Si in place of one N atom 0.8 Å below the N-terminated ε-TaN(10-11) surface, Si relaxes off the site
functional: rev-vdW-DF2
shortest Si–Ta distance: 2.57 Å